Simulation summary

With MACE-MPA-0 (machine-learned potential), we obtain for tetragonal HfCo2Ge (space group P4/mmm, No. 123) an elastic constant C44 of 56.66 GPa and a highest zone-centre vibration of the computed cell of 189.4 cm⁻¹.
Calculations on hexagonal WS2 (tungsten disulfide) (space group P63/mmc, No. 194) with GFN1-xTB (tight binding) yield an elastic constant C44 of 12.41 GPa and a Poisson's ratio (Hill average) of 0.256.
With MACE-MPA-0 (machine-learned potential), we obtain for Mg2CdP2 (space group P-4m2) an elastic constant C44 of 28.47 GPa and a highest zone-centre vibration of the computed cell of 268.9 cm⁻¹.
With SevenNet-0 (machine-learned potential), we obtain for hexagonal Ta2NbN3 (space group P-6, No. 174) an elastic constant C44 of 107.3 GPa.
With PET-OMat-S (machine-learned potential), we obtain for tetragonal NbCr2RuC2 (space group P4mm, No. 99) an elastic constant C44 of 92.67 GPa and a highest zone-centre vibration of the computed cell of 764.9 cm⁻¹.
With PET-OMAD-S (machine-learned potential), we obtain for trigonal HfTiNb2C2N2 (space group P3m1, No. 156) (superlattice with 1/1 periodicity) an elastic constant C44 of 95.47 GPa, a Poisson's ratio (Hill average) of 0.285, a longitudinal speed of sound in a polycrystal of 6.971 km/s, a transverse speed of sound in a polycrystal of 3.824 km/s and an elastic Debye temperature of 576.0 K.
With PET-MAD-S 1.6 (machine-learned potential), we obtain for ThNCl (space group P4/nmm) an elastic constant C44 of 32.63 GPa, a Poisson's ratio (Hill average) of 0.268, a longitudinal speed of sound in a polycrystal of 4.219 km/s, a transverse speed of sound in a polycrystal of 2.376 km/s and an elastic Debye temperature of 292.2 K.
Calculations on trigonal RuRhNi2 (space group P3m1, No. 156) with PET-OMat-S (machine-learned potential) yield an elastic constant C44 of 73.22 GPa, a highest zone-centre vibration of the computed cell of 270.2 cm⁻¹, a Poisson's ratio (Hill average) of 0.321, a longitudinal speed of sound in a polycrystal of 5.764 km/s, a transverse speed of sound in a polycrystal of 2.961 km/s and an elastic Debye temperature of 424.4 K.
With PBE, we obtain for tetragonal La2SbF2Br (space group P4mm, No. 99) an elastic constant C44 of 11.19 GPa and a highest zone-centre vibration of the computed cell of 255.1 cm⁻¹.
With PET-OMat-S (machine-learned potential), we obtain for trigonal CoNi2Cu (space group P3m1, No. 156) an elastic constant C44 of 57.40 GPa, a Poisson's ratio (Hill average) of 0.322, a longitudinal speed of sound in a polycrystal of 5.651 km/s, a transverse speed of sound in a polycrystal of 2.893 km/s and an elastic Debye temperature of 433.3 K.
With MACE-MPA-0 (machine-learned potential), we obtain for trigonal Ag2GaAlO4 (space group P-3m1, No. 164) an elastic constant C44 of 29.23 GPa, a Poisson's ratio (Hill average) of 0.317, a longitudinal speed of sound in a polycrystal of 5.948 km/s, a transverse speed of sound in a polycrystal of 3.081 km/s and an elastic Debye temperature of 448.3 K.
With MACE-MPA-0 (machine-learned potential), we obtain for tetragonal Cd2MgZnO4 (space group P-4m2, No. 115) (superlattice with 1/1 periodicity) an elastic constant C44 of 40.20 GPa, a Poisson's ratio (Hill average) of 0.373, a longitudinal speed of sound in a polycrystal of 5.084 km/s, a transverse speed of sound in a polycrystal of 2.284 km/s and an elastic Debye temperature of 314.6 K.
With PET-OMAD-S+D3(BJ) (machine-learned potential), we obtain for CdI2-type hafnium disulfide an elastic constant C44 of 19.70 GPa and a Poisson's ratio (Hill average) of 0.227.
With EAM (force field), we obtain for CoPtNi4Cu2 (space group P3m1) (1 + 1 superlattice) an elastic constant C44 of 47.63 GPa, a Poisson's ratio (Hill average) of 0.328, a longitudinal speed of sound in a polycrystal of 4.575 km/s, a transverse speed of sound in a polycrystal of 2.316 km/s and an elastic Debye temperature of 341.5 K.
Calculations on hexagonal PdPtBiSn (space group P-6m2, No. 187) (superlattice with 2/2 periodicity) with PET-OMAD-S (machine-learned potential) yield an elastic constant C44 of 42.26 GPa.
With EAM (force field), we obtain for tetragonal FePdNi2 (space group P4/mmm, No. 123) an elastic constant C44 of 82.05 GPa, a Poisson's ratio (Hill average) of 0.340, a longitudinal speed of sound in a polycrystal of 4.774 km/s, a transverse speed of sound in a polycrystal of 2.349 km/s and an elastic Debye temperature of 340.6 K.